Calculations on interstitial H in amorphous In-Ga-Sn-Zn oxide (In:Ga:Sn:Zn = 2:1:1:2) (q = -1, O–H group with O–Zn = 1.91, 1.92 Å and H···O = 1.66 Å to the next O) with DFT-r2SCAN (remark: a learned potential made the glass; this method's wavenumbers just missed their lab check) yield a harmonic O–H bond-stretching wavenumber of 3166 cm^-1, an O–H distance of 0.991 Å and a H Bader charge of 0.61 e.